DFT results

* Cu4Sn4Tm3 (No. 12): r2SCAN CIELAB lightness L* 76, CIE 1976 a* coordinate -2, CIELAB b* (+ yellow, − blue) -2, CIELAB chroma C* 2
* B2GaMg2Ni5 (No. 127): r2SCAN Re(ε) at 633 nm -3.3, imaginary part of the dielectric function at 633 nm 15